{"compound": "titanium arsenide TiAs", "space_group": "P63/mmc", "method": "GGA-PBE", "density of states within about 0.2 eV of the Fermi level [states/eV per atom]": 0.470}
{"compound": "niobium tungsten sulfide NbWS4", "space_group": "Cm", "system": "+0.8% axial strain in the [001] direction", "method": "GFN1-xTB (tight binding)", "density of states within about 0.2 eV of the Fermi level [states/eV per atom]": 0.715, "energy relative to the unstrained cell [meV/atom]": 0.439, "uniaxial stress, positive in tension [GPa]": 1.101}